Simulation summary

| Crystal | Space group | Case | Functional | Remark | Result |
|---|---|---|---|---|---|
| Ni<sub>5</sub>Nb | No. 216 | Mo<sub>Nb</sub>, on 1 of 4 sublattice sites | HSE06 | - | density of electronic states g(E) within roughly 0.4 eV on either side of the Fermi level 0.481 states/eV per atom |
| NiZrMg | No. 189 | - | r2SCAN | - | density of electronic states g(E) within roughly 0.4 eV on either side of the Fermi level 0.813 states/eV per atom |
| Ti<sub>2</sub>Ta<sub>3</sub>C<sub>5</sub> | No. 166 | Nb<sub>Ti</sub>, 16.7% Nb-doped | PBEsol | - | density of electronic states g(E) within roughly 0.4 eV on either side of the Fermi level 0.295 states/eV per atom |
| Pd<sub>2</sub>CsF<sub>5</sub> | No. 15 | H<sub>i</sub><sup>0</sup>, cell size N<sub>atoms</sub> = 32 | SG4 | - | density of electronic states g(E) within roughly 0.4 eV on either side of the Fermi level 0.333 states/eV per atom |
| RhSn2 | Fm-3m | Al substituting for Sn, 1 in 16 | PBEsol | - | density of electronic states g(E) within roughly 0.4 eV on either side of the Fermi level 0.413 states/eV per atom |
| Ag<sub>2</sub>YSi<sub>2</sub> | No. 139 | Si<sub>Ag</sub><sup>0</sup>, cell size N<sub>atoms</sub> = 25 | optB88-vdW | - | density of electronic states g(E) within roughly 0.4 eV on either side of the Fermi level 0.303 states/eV per atom |
| CsYbS2 | P63/mmc | - | r²SCAN+SOC | - | density of electronic states g(E) within roughly 0.4 eV on either side of the Fermi level 2.317 states/eV per atom |
| RuLaGe<sub>3</sub> | No. 107 | - | HLE17 | - | density of electronic states g(E) within roughly 0.4 eV on either side of the Fermi level 0.629 states/eV per atom |
| InY<sub>3</sub>O | No. 194 | La<sub>Y</sub>, 5.56% La-doped | r2SCAN | - | density of electronic states g(E) within roughly 0.4 eV on either side of the Fermi level 0.798 states/eV per atom |
| Pt<sub>5</sub>Pd<sub>3</sub>Zr<sub>4</sub>Mg<sub>4</sub> | No. 8 | - | r²SCAN+SOC | - | density of electronic states g(E) within roughly 0.4 eV on either side of the Fermi level 0.540 states/eV per atom |
| TaRu3Al2 | P4/mmm | Hf substituting for Ta, 1 in 4 | LDA | - | density of electronic states g(E) within roughly 0.4 eV on either side of the Fermi level 0.481 states/eV per atom |
| ordered Zr<sub>0.25</sub>Ti<sub>0.75</sub>Si<sub>0.875</sub>Ge<sub>0.125</sub> | No. 8 | - | HSEsol | - | density of electronic states g(E) within roughly 0.4 eV on either side of the Fermi level 0.266 states/eV per atom |
| Rh<sub>2</sub>MgSi | No. 123 | Rh<sub>Si</sub><sup>0</sup>, cell size N<sub>atoms</sub> = 32 | HSEsol | doubtful: a missing or small moment may come from starting with too little spin, or none | density of electronic states g(E) within roughly 0.4 eV on either side of the Fermi level 0.279 states/eV per atom |
| Ru<sub>3</sub>Co<sub>2</sub>MnCa<sub>3</sub>P<sub>6</sub> | No. 22 | - | PBEsol | - | density of electronic states g(E) within roughly 0.4 eV on either side of the Fermi level 0.450 states/eV per atom; alloy formation enthalpy from the I-4m2 parent compounds CaMnRuP<sub>2</sub> and CaCoRuP<sub>2</sub> -14.72 meV atom⁻¹ |
| PbCd<sub>2</sub>Sn<sub>2</sub>SeTe<sub>4</sub> | No. 65 | - | vdW-DF | - | density of electronic states g(E) within roughly 0.4 eV on either side of the Fermi level 0.167 states/eV per atom |
| Co2Ge | P4/nmm | - | HLE17 | - | density of electronic states g(E) within roughly 0.4 eV on either side of the Fermi level 0.802 states/eV per atom; spin polarization P close to the Fermi level -57.93 %; maximum spin magnetic moment on a single atom 1.278 Bohr magnetons |
| GaPtRh<sub>2</sub>Sc<sub>4</sub> | No. 166 | - | HSE06 | - | density of electronic states g(E) within roughly 0.4 eV on either side of the Fermi level 0.380 states/eV per atom |
| Al<sub>4</sub>Pt<sub>2</sub>MoNb | No. 25 | V<sub>Mo</sub><sup>0</sup>, cell size N<sub>atoms</sub> = 32 | PBEsol | - | density of electronic states g(E) within roughly 0.4 eV on either side of the Fermi level 0.580 states/eV per atom |
| Ni<sub>2</sub>Pd<sub>5</sub>Co<sub>3</sub> | No. 156 | - | r2SCAN | - | density of electronic states g(E) within roughly 0.4 eV on either side of the Fermi level 1.068 states/eV per atom; spin polarization P close to the Fermi level -64.27 %; maximum spin magnetic moment on a single atom 2.178 Bohr magnetons |
| Ta2Sn3S2Se8 | P3m1 | neutral Se vacancy (site 3 of 8), 45-atom cell | optB88-vdW | doubtful: the cells may differ in a second way, such as a distortion that only some of them made, so their differences needn't come from the stated change | density of electronic states g(E) within roughly 0.4 eV on either side of the Fermi level 0.251 states/eV per atom |
| Ga<sub>2</sub>PtRh<sub>3</sub> | No. 10 | Rh<sub>Ga</sub><sup>0</sup>, cell size N<sub>atoms</sub> = 24 | PBEsol | - | density of electronic states g(E) within roughly 0.4 eV on either side of the Fermi level 0.851 states/eV per atom |
| HfWZn4 | F-43m | neutral N interstitial, 24-atom cell | AM05 | - | density of electronic states g(E) within roughly 0.4 eV on either side of the Fermi level 0.426 states/eV per atom |
| Ca3AuAl3Ge2 | P31m | neutral Al vacancy, 27-atom cell | HSE06 | - | density of electronic states g(E) within roughly 0.4 eV on either side of the Fermi level 0.212 states/eV per atom |
| Rh<sub>2</sub>CoFeTi<sub>8</sub> | No. 139 | - | WC | - | density of electronic states g(E) within roughly 0.4 eV on either side of the Fermi level 0.938 states/eV per atom |
| Al<sub>2</sub>Nb<sub>4</sub>CN | No. 164 | Sb<sub>Nb</sub> (next to 3 C), 25% Sb-doped | PBEsol | - | density of electronic states g(E) within roughly 0.4 eV on either side of the Fermi level 0.490 states/eV per atom |
| Pt<sub>6</sub>CrHf | No. 123 | Nb<sub>Hf</sub>, on 1 of 4 sublattice sites | MS-PBEl | - | density of electronic states g(E) within roughly 0.4 eV on either side of the Fermi level 0.752 states/eV per atom; spin polarization P close to the Fermi level 47.48 %; total spin moment per cell 12.89 Bohr magnetons; maximum spin magnetic moment on a single atom 3.267 Bohr magnetons |
| BiAu<sub>4</sub>Ba | No. 216 | Pt<sub>Au</sub>, on 1 of 16 sublattice sites | PBEsol | - | density of electronic states g(E) within roughly 0.4 eV on either side of the Fermi level 0.379 states/eV per atom |
| Si<sub>8</sub>CGe<sub>7</sub> | No. 6 | Ga<sub>Si</sub> (site 4 of 8), 12.5% Ga-doped | GFN1-xTB (tight binding) | - | density of electronic states g(E) within roughly 0.4 eV on either side of the Fermi level 0.286 states/eV per atom |
| ordered NbW<sub>0.5</sub>Mo<sub>0.5</sub>Se<sub>4</sub> | No. 156 | vanadium substituting for Nb (site 1 of 2), on 1 of 8 sublattice sites | r2SCAN | - | density of electronic states g(E) within roughly 0.4 eV on either side of the Fermi level 0.208 states/eV per atom; spin polarization P close to the Fermi level -16.93 %; total spin moment per cell 5.593 Bohr magnetons; maximum spin magnetic moment on a single atom 1.523 Bohr magnetons |
| ordered HfS<sub>0.6</sub>SeTe<sub>0.4</sub> | No. 156 | Br<sub>Se</sub> (site 2 of 5), on 1 of 15 sublattice sites | HSE06+D3(BJ) | - | density of electronic states g(E) within roughly 0.4 eV on either side of the Fermi level 0.180 states/eV per atom |
| MoTi<sub>7</sub>C<sub>4</sub> | No. 160 | V<sub>C</sub><sup>0</sup> (next to 6 Ti), cell size N<sub>atoms</sub> = 24 | HSE06 | - | density of electronic states g(E) within roughly 0.4 eV on either side of the Fermi level 0.535 states/eV per atom |
| Pd<sub>5</sub>VAs | No. 123 | - | r²SCAN+D3(BJ)-ATM | - | density of electronic states g(E) within roughly 0.4 eV on either side of the Fermi level 0.511 states/eV per atom; spin polarization P close to the Fermi level 57.00 %; maximum spin magnetic moment on a single atom 2.077 Bohr magnetons |